Task: estimate the transition-state theory on optB88-vdW//r2SCAN+rVV10 result for the reaction C2H5* + H2O → C2H6O + H* at a full inhibitor layer of iodoethane (bound by EtI → C2H5* + I*; 1.7 per nm²) on amorphous HfO2 with 6.7×10¹⁴ OH/cm² (surface cell area 1.19 nm², p = 10 Pa) (remark: r2SCAN+rVV10 missed its lab check on layers' densities and losses; one patch of a glass that a learned potential made; other bonds change too).
Answer: common logarithm of the net per-site reaction rate in s⁻¹ at 150 °C, competition from other reactions ignored -12.1, common logarithm of the net per-site reaction rate in s⁻¹ at 250 °C, competition from other reactions ignored -9.6, common logarithm of the net per-site reaction rate in s⁻¹ at 350 °C, competition from other reactions ignored -7.9 and common logarithm of the net per-site reaction rate in s⁻¹ at 450 °C, competition from other reactions ignored -6.7